Simulation summary

ZnTi2O [Cmcm], (001) surface plane, d_slab = 8.2 Å
functional: hybrid DFT (HSE06)
work function: 3.7 eV

TaAu5 [P-62m], (10-10) surface, 17.1 Å film
functional: hybrid DFT (HSE06)
work function: 5.2 eV

AgPd2Ca2 [Immm], (100) surface plane, d_slab = 4.5 Å
functional: DFT (PBEsol)
work function: 3.5 eV

AlGa8Ni6 [R-3], (0001) surface plane, d_slab = 9.7 Å
functional: DFT (PBEsol)
work function: 4.4 eV

Au6La5Ca [Immm], (001) surface plane, d_slab = 15.7 Å
functional: DFT (r2SCAN)
work function: 2.7 eV

FeMn [P-6m2], (11-20) surface plane, d_slab = 8.5 Å
functional: DFT (r2SCAN)
remark: doubtful
work function: 3.9 eV

Ni3Co2 [R-3m], (0001) surface plane, d_slab = 10.0 Å
functional: DFT (PBEsol)
work function: 5.0 eV

Mg4NiCu2 [R-3m], (0001) surface, 14.0 Å film
functional: DFT (PBEsol)
work function: 3.4 eV